Calculated properties

r2SCAN+rVV10 gives Ag3InTiTe4 (P-43m) a nearest neighbours (Ti–Te) of 2.64 Å, a nearest neighbours (Ag–Te) of 2.80 Å and a nearest neighbours (In–Te) of 3.10 Å. r2SCAN+U predicts that NaPu2F7 (R-3m) has a field gradient Vzz (Na) of 0.39 ×10²¹ V/m², a field gradient's asymmetry (Na) of 0.00, a quadrupole coupling size (Na) of 0.984 MHz and a highest NQR line (Na) of 0.492 MHz. r2SCAN gives orthorhombic Ta$_4$W$_3$Ru (No. 47) a bulk modulus of 264 GPa. r2SCAN+U predicts that KNi3(PO4)(P2O7) (P21/c) has a nearest neighbours (P–O) of 1.49 Å, a nearest neighbours (Ni–O) of 2.01 Å and a nearest neighbours (K–O) of 2.76 Å. HSE06 gives BaZnSiS4 (Fdd2) a calculated band gap of 4.1 eV. r2SCAN gives orthorhombic Mg$_5$CuAu$_6$ (No. 71) a calculated band gap with spin-orbit coupling of 0.00 eV. r2SCAN gives antiperovskite Nd$_3$InC (remark: metallic, and in good metals electrons carry most of the heat) a bulk over shear modulus of 1.36, a longitudinal sound speed of 4.42 km/s, a transverse sound speed of 2.69 km/s, a mean sound speed of 2.97 km/s, a Debye temperature of 295 K and a minimum lattice thermal conductivity of 0.60 W/(m K). r2SCAN gives triclinic Lu$_{11}$Y$_5$O$_{24}$ (No. 1) a distance to the next valence band of 0.01 eV.